triclinic CuPbAsO4 [P-1], biaxial ε∥ = -0.75%, (001) plane | PET-OMat-S (machine-learned potential) | average volume per atom: 16.7 Å³/atom